DFT results

Calculations on wolframite-type manganese molybdate (-2.25% biaxial strain in the (001) plane, other dimensions held) with DFT-PBEsol yield a largest spin moment on one atom of 3.991 μB, an energy relative to the unstrained cell of 10.38 meV/atom and a mean in-plane stress, positive in tension of -6.621 GPa.
With DFT-r2SCAN, we obtain for Li3NpO4 [No. 69] a largest spin moment on one atom of 1.734 μB.
Calculations on MgMnMo2O8 [P2] (+0.5% biaxial strain in the (010) plane) with mBJ yield a largest spin moment on one atom of 4.450 μB.
With DFT-HSE06, we obtain for ordered FeIn0.5Ga1.5Se4 [No. 5] (spins ferromagnetic) a largest spin moment on one atom of 3.489 μB.